First-principles data

* Hf2Ta3C5 (#166), N_C (site 2 of 3), 6.67% N doping: PBE density of states within about 0.4 eV of the Fermi level 0.251 states/eV per atom
* ordered Hf0.5Zr0.5N (#123), O_N (next to 2 Hf and 4 Zr), biaxial ε_∥ = +1% on (001), doping level 1/16: r2SCAN density of states within about 0.4 eV of the Fermi level 0.299 states/eV per atom
* Ti3Ta3Al2C4 (P-3m1), Mo substituting for Ta (6-fold site), 1 in 12: PBE density of states within about 0.4 eV of the Fermi level 0.300 states/eV per atom
* TiNbRu2 (#123), Ag_Ti, biaxial ε_∥ = +1% on (001), 25% Ag: TPSS (remark: doubtful) density of states within about 0.4 eV of the Fermi level 0.462 states/eV per atom
* ordered Si0.125Ge0.875 (#146): r2SCAN density of states within about 0.4 eV of the Fermi level 0.134 states/eV per atom, energy of mixing from Si and Ge in the Ia-3 structure 7.259 meV/atom
* ordered Hf0.5Ti0.5Si (#166), Nb_Ti, substituted fraction x = 1/8: PBEsol density of states within about 0.4 eV of the Fermi level 0.316 states/eV per atom
* Hf5Ga3 (#193), V_Hf^× (15-fold site), supercell size: 32 atoms: PBE (remark: doubtful: the average over energy may be far from the value at the Fermi level itself, and can even change the other way) density of states within about 0.4 eV of the Fermi level 0.754 states/eV per atom
* ordered Al0.75In0.25 (#166), Pb_In, biaxial ε_∥ = -1.5% on (111), doping level 1/9: r²SCAN+rVV10 density of states within about 0.4 eV of the Fermi level 0.402 states/eV per atom